Simulation summary

We ran r²SCAN ΔSCF on r²SCAN+rVV10 geometries on an F atom (bonded to S, and to Al of the surface) of intact adsorbed SF6 on clean α-Al<sub>2</sub>O<sub>3</sub>(0001) slab (adsorbed at an areal density of 0.73/nm²) (remark: not checked against measurements) and found that its initial-state F 1s chemical shift referenced to S-bonded F in the free SF<sub>6</sub> molecule is 1.17 eV.